Calculated properties

Within RPBE on rescaled r2SCAN geometries, an unsupported (101̄0) film with a thickness of 1.27 nm, made of tantalum(III) nitride [P6̄m2, no. 187] (Ta-terminated upper face, dissimilar lower face, 10 atomic layers, I ∥ [0001] at 300 K) (remark: not checked against measurements; a slightly lower magnetic state may exist) is found to have a width-normalized ballistic conductance of 5.89 G₀/nm, an area-specific ballistic conductance G_bal/A of 0.356 ×10¹⁵ S/m², a conductance per unit cross section relative to bulk in the ballistic limit of 12.7 and a ratio of electrical conductivity to that of the bulk for a common constant relaxation time of 11.3.
An unsupported (110) film with a thickness of 0.72 nm, made of scandium trialuminide [Pm3̄m, no. 221] (conduction along [001] at 300 K, ordered array of 4.2 chlorine adatoms per nm² on the upper face of 5 atomic layers ending in aluminum on both sides) was studied in DFT-r2SCAN (remark: not checked against measurements), where its width-normalized ballistic conductance equals 6.04 G₀/nm, its area-specific ballistic conductance G_bal/A equals 0.648 ×10¹⁵ S/m², its conductance per unit cross section relative to bulk in the ballistic limit equals 1.11, its ratio of electrical conductivity to that of the bulk for a common constant relaxation time equals 0.824 and its G_bal/G_bal,clean along the same crystal direction equals 0.819.
Within DFT-r2SCAN, an unsupported (110) film with a thickness of 0.44 nm, made of metallic silver [Fm3̄m, no. 225] (3 atomic layers thick, [11̄0] transport direction, T = 300 K) (remark: not checked against measurements) is found to have a width-normalized ballistic conductance of 5.55 G₀/nm, an area-specific ballistic conductance G_bal/A of 0.988 ×10¹⁵ S/m², a conductance per unit cross section relative to bulk in the ballistic limit of 1.09 and a ratio of electrical conductivity to that of the bulk for a common constant relaxation time of 1.04.
An unsupported (111) film with a thickness of 1.12 nm, made of cobalt disilicide [Fm3̄m, no. 225] (11-layer slab, Si-terminated on both sides, outermost Si–Si interlayer spacing 1.53 Å before relaxation, transport along [12̄1] at 300 K) was studied in DFT-r2SCAN (remark: not checked against measurements), where its width-normalized ballistic conductance equals 10.5 G₀/nm, its area-specific ballistic conductance G_bal/A equals 0.721 ×10¹⁵ S/m², its conductance per unit cross section relative to bulk in the ballistic limit equals 0.888 and its ratio of electrical conductivity to that of the bulk for a common constant relaxation time equals 0.636.
Within DFT-r2SCAN, an unsupported (100) film with a thickness of 1.21 nm, made of niobium monoarsenide [I4₁md, no. 109] (7 atomic layers thick, [001] transport direction, T = 300 K) (remark: not checked against measurements; magnetic here, unlike the bulk, perhaps spuriously; functionals differ widely on its moments; very sensitive to the Fermi level) is found to have a ballistic conductance per width G/W at -0.2 eV relative to the Fermi level of 2.06 G₀/nm, a ballistic conductance per width G/W at -0.1 eV relative to the Fermi level of 2.93 G₀/nm, a ballistic conductance per width G/W at +0.1 eV relative to the Fermi level of 1.32 G₀/nm and a ballistic conductance per width G/W at +0.2 eV relative to the Fermi level of 1.60 G₀/nm.
An unsupported (110) film with a thickness of 0.67 nm, made of wolfram [Im3̄m, no. 229] (3 atomic planes, ordered array of 7 F adatoms per nm² on the upper surface, at 300 K, current flow in the [11̄1̄] direction) was studied in RPBE on rescaled r2SCAN geometries (remark: not checked against measurements), where its width-normalized ballistic conductance equals 8.07 G₀/nm, its area-specific ballistic conductance G_bal/A equals 0.922 ×10¹⁵ S/m², its conductance per unit cross section relative to bulk in the ballistic limit equals 1.07, its ratio of electrical conductivity to that of the bulk for a common constant relaxation time equals 0.676 and its G_bal/G_bal,clean along the same crystal direction equals 0.668.
An unsupported (110) film with a thickness of 0.27 nm, made of iridium [Fm3̄m, no. 225] (2 atomic layers thick, [001] transport direction, T = 300 K) was studied in PBEsol + non-self-consistent spin-orbit coupling on rescaled r2SCAN geometries (remark: not checked against measurements), where its ballistic conductance per width G/W at -0.2 eV relative to the Fermi level equals 3.10 G₀/nm, its ballistic conductance per width G/W at -0.1 eV relative to the Fermi level equals 3.48 G₀/nm, its ballistic conductance per width G/W at +0.1 eV relative to the Fermi level equals 4.44 G₀/nm and its ballistic conductance per width G/W at +0.2 eV relative to the Fermi level equals 4.90 G₀/nm.
Within DFT-r2SCAN, a free-standing 0.84 nm thick (10-10) film of MoP [P-6m2] (6 atomic layers, unlike faces with the top one P-terminated, 300 K, current along [0001]) (remark: not checked against measurements) is found to have a ballistic conductance per width G/W at -0.2 eV relative to the Fermi level of 8.85 G₀/nm, a ballistic conductance per width G/W at -0.1 eV relative to the Fermi level of 9.32 G₀/nm, a ballistic conductance per width G/W at +0.1 eV relative to the Fermi level of 6.65 G₀/nm and a ballistic conductance per width G/W at +0.2 eV relative to the Fermi level of 5.35 G₀/nm.
An unsupported (100) film with a thickness of 2.37 nm, made of molybdenum [Im3̄m, no. 229] (15 atomic layers thick, [001] transport direction, T = 300 K) was studied in PBEsol + non-self-consistent spin-orbit coupling on rescaled r2SCAN geometries (remark: not checked against measurements), where its ballistic conductance per width G/W at -0.2 eV relative to the Fermi level equals 22.9 G₀/nm, its ballistic conductance per width G/W at -0.1 eV relative to the Fermi level equals 22.0 G₀/nm, its ballistic conductance per width G/W at +0.1 eV relative to the Fermi level equals 25.4 G₀/nm and its ballistic conductance per width G/W at +0.2 eV relative to the Fermi level equals 27.6 G₀/nm.
An unsupported (110) film with a thickness of 1.39 nm, made of copper [Fm3̄m, no. 225] (11 atomic layers thick, [11̄0] transport direction, T = 300 K) was studied in DFT-r2SCAN (remark: not checked against measurements), where its width-normalized ballistic conductance equals 21.2 G₀/nm, its area-specific ballistic conductance G_bal/A equals 1.18 ×10¹⁵ S/m², its conductance per unit cross section relative to bulk in the ballistic limit equals 1.01 and its ratio of electrical conductivity to that of the bulk for a common constant relaxation time equals 0.990.
A free-standing 2.28 nm thick (001) film of TaP [I41md] (16 atomic layers, unlike faces with the top one Ta-terminated, 300 K, current along the less conductive in-plane <100> axis) was studied in PBEsol on rescaled r2SCAN geometries (remark: not checked against measurements; functionals differ widely on its moments), where its ballistic conductance per width G/W at -0.2 eV relative to the Fermi level equals 12.3 G₀/nm, its ballistic conductance per width G/W at -0.1 eV relative to the Fermi level equals 10.6 G₀/nm, its ballistic conductance per width G/W at +0.1 eV relative to the Fermi level equals 7.49 G₀/nm and its ballistic conductance per width G/W at +0.2 eV relative to the Fermi level equals 6.62 G₀/nm.
Within RPBE on rescaled r2SCAN geometries, an unsupported (010) film with a thickness of 0.67 nm, made of nickel monosilicide [Pnma, no. 62] (4 atomic planes, ordered array of 3.5 H adatoms per nm² on the upper surface, at 300 K, current flow in the [100] direction) (remark: not checked against measurements) is found to have a ballistic conductance per width G/W at -0.2 eV relative to the Fermi level of 3.60 G₀/nm, a ballistic conductance per width G/W at -0.1 eV relative to the Fermi level of 3.85 G₀/nm, a ballistic conductance per width G/W at +0.1 eV relative to the Fermi level of 4.23 G₀/nm and a ballistic conductance per width G/W at +0.2 eV relative to the Fermi level of 4.94 G₀/nm.
An unsupported (100) film with a thickness of 2.19 nm, made of PtAl [P2₁3, no. 198] (slab of 18 atomic layers ending in Al/Pt on each side, both truncated 0.92 Å above the next Al/Pt plane, 300 K, current flow along the in-plane <100> axis of higher conductance) was studied in PBEsol + non-self-consistent spin-orbit coupling on rescaled r2SCAN geometries (remark: not checked against measurements), where its width-normalized ballistic conductance equals 5.19 G₀/nm, its area-specific ballistic conductance G_bal/A equals 0.183 ×10¹⁵ S/m², its conductance per unit cross section relative to bulk in the ballistic limit equals 0.928 and its ratio of electrical conductivity to that of the bulk for a common constant relaxation time equals 0.891.
Within RPBE on rescaled r2SCAN geometries, an unsupported (100) film with a thickness of 1.79 nm, made of aluminium [Fm3̄m, no. 225] (9 atomic layers thick, [011] transport direction, T = 300 K) (remark: not checked against measurements) is found to have a width-normalized ballistic conductance of 32.1 G₀/nm, an area-specific ballistic conductance G_bal/A of 1.36 ×10¹⁵ S/m², a conductance per unit cross section relative to bulk in the ballistic limit of 0.944 and a ratio of electrical conductivity to that of the bulk for a common constant relaxation time of 0.879.
Within r2SCAN on rescaled PBEsol geometries, an unsupported (100) film with a thickness of 0.39 nm, made of platinum [Fm3̄m, no. 225] (2 atomic layers thick, [011] transport direction, T = 300 K) (remark: not checked against measurements) is found to have a ballistic conductance per width G/W at -0.2 eV relative to the Fermi level of 5.88 G₀/nm, a ballistic conductance per width G/W at -0.1 eV relative to the Fermi level of 6.66 G₀/nm, a ballistic conductance per width G/W at +0.1 eV relative to the Fermi level of 8.92 G₀/nm and a ballistic conductance per width G/W at +0.2 eV relative to the Fermi level of 8.54 G₀/nm.
A free-standing 1.07 nm thick (001) film of TiSi2 [Fddd] (with a the shortest axis and c the longest, 5 atomic layers, with 5.1 H atoms/nm² adsorbed in an ordered layer on the top face, 300 K, current along [100]) was studied in PBEsol on rescaled r2SCAN geometries (remark: not checked against measurements), where its width-normalized ballistic conductance equals 5.52 G₀/nm, its area-specific ballistic conductance G_bal/A equals 0.403 ×10¹⁵ S/m², its conductance per unit cross section relative to bulk in the ballistic limit equals 0.599 and its ratio of electrical conductivity to that of the bulk for a common constant relaxation time equals 0.388.